Simulation summary

At the DFT-r2SCAN level, H_i near the interfaces of ZrO₂ with a SiO₂ interlayer on Si(001) (interface 2 (first one between SiO₂ and ZrO₂), 0.7 Å into a-SiO₂, bonded to 1 O (charge +1) or 2 Zr (charge -1)) (remark: one site in one model; the H stays a proton, with its electrons on the stack's own atoms; its depth differs with its charge; the same calculation in HSE06 missed its lab check) shows an effective correlation energy U (charge 0) of -1.36 eV.